According to PBEsol, a slab cut parallel to the (001) plane of Ni2Co5 (around 11 Å thick, {210} surface in the parent cubic setting, substitutional Fe on the outermost Co sites) has a density of states within about 0.2 eV of the Fermi level of 1.024 states/eV per atom, a spin polarisation near the Fermi level of -67.98 % and a largest spin moment on one atom of 2.993 μB. According to PBEsol, a (010)-oriented Cd3Mg2Se2Te3 surface (space group Cm, monoclinic) (8.9 Å thick layer) has an ionization energy of 5.63 eV. According to PET-OMat-S (machine-learned potential), Mg2InPN4 (space group Pmn21) has a volume of 12.2 Å³ per atom. At the vdW-DF3-opt1 level, neutral hafnium on the tantalum site in TaTiHf2N (space group P4/mmm, tetragonal) (30 atoms/cell) shows a density of states within about 0.4 eV of the Fermi level of 0.789 states/eV per atom. According to PET-OMat-S (machine-learned potential), In5Pt (space group I4/mcm, tetragonal) has a bulk modulus of 53 GPa. At the HSE06 level, Al5InP2Sb4 (space group Cm, monoclinic) shows a formation energy of -0.33 eV per atom. At the r2SCAN+D3(BJ) level, NaPoSe2 (space group I41/amd) shows a density of states within about 0.4 eV of the Fermi level of 0.188 states/eV per atom. At the r2SCAN+SOC level, Ga2PtMgSr (space group Imm2, orthorhombic) (remark: doubtful: it includes the strain energy of another functional's geometry) shows a formation energy of -0.68 eV per atom. At the PBEsol level, As substituting for S in Cs2WSBr5 (space group I4mm) (1 in 4) shows a substitution energy of 1.58 eV. At the PBEsol level, a (010)-oriented FeF2 surface (space group Pbcn, orthorhombic) (11.5 Å thick layer) (remark: not the ground state) shows a density of states within about 0.2 eV of the Fermi level of 0.324 states/eV per atom, a spin polarisation near the Fermi level of -100 % and a largest spin moment on one atom of 3.546 μB. According to SevenNet-0 (machine-learned potential), a (11-20)-oriented Ti4SiC2Sb surface (space group P-6m2, hexagonal) (4.7 Å thick layer) has a surface energy of 1.72 J/m². At the PBEsol level, a neutral oxygen interstitial defect in In2Ti2N (space group R-3m, rhombohedral) (35 atoms/cell) shows a density of states within about 0.4 eV of the Fermi level of 0.495 states/eV per atom. According to HSE06, Pd substituting for In in delafossite CuInO2 (space group R-3m) (1 in 7) (remark: doubtful) has a calculated widest gap near the Fermi level of 1.155 eV. At the MACE-MPA-0 (machine-learned potential) level, MoHf2C2N (space group Imm2, orthorhombic) shows a volume of 11.7 Å³ per atom. According to EV93, a slab cut parallel to the (10-10) plane of AlMn2O6 (ca. 8 Å thick, in the ordered crystal's own setting, outermost Mn sites occupied by Cr) has an ionization energy of 6.92 eV. At the HISS level, the (110) surface of Nb5Pd4Au (space group P4/mmm) (7.9 Å film) shows a calculated band gap of 0.00 eV. At the PBEsol level, a (100)-oriented CoGdSi3 surface (space group I4mm, tetragonal) (8.1 Å thick layer) shows a surface energy of 1.53 J/m². At the PBEsol+DMFT level, a chromium-for-gallium substitution (site 2 of 2) in beta-Ga2Se3 (space group Cc, monoclinic) (1 in every 12 substituted) shows a largest lasting moment of a d shell in the paramagnet of 3.313 μB and a largest instantaneous moment of a d shell of 3.508 μB. According to mBEEF, Bi2CdMgLi2 (space group P-4m2, tetragonal) has a calculated gap between filled and empty levels of 0.000 eV. According to HSE06, Na substituting for Sr in LiSr3IrO6 (space group R-3c) (1 in 12) (remark: doubtful: the cells may differ in a second way, such as a distortion that only some of them made, so their differences needn't come from the stated change) has a density of states within about 0.4 eV of the Fermi level of 0.061 states/eV per atom and a spin polarisation near the Fermi level of -99.50 %. According to HSE06, a silicon-for-carbon substitution in Nb4TiC4 (space group I4/m, tetragonal) (1 in every 16 substituted) has a substitution energy of 3.35 eV. At the r2SCAN+rVV10 level, GaInMn2La6S14 (space group P3, trigonal) (remark: not the ground state) shows a hole mass (harmonic mean over directions) of 2.729 m_e, a largest spin moment on one atom of 4.404 μB and an energy of mixing from La3MnGaS7 and La3MnInS7 in the P63 structure of 1.477 meV/atom. At the r2SCAN+D3(BJ) level, a (10-10)-oriented Zn3Au2 surface (space group P-3m1, trigonal) (11.1 Å thick layer) shows a density of states within about 0.2 eV of the Fermi level of 0.291 states/eV per atom. At the HSE06 level, the (11-20) surface of Nb2W3Mo4 (space group P-3m1) (4.5 Å film) shows a density of states within about 0.2 eV of the Fermi level of 0.626 states/eV per atom.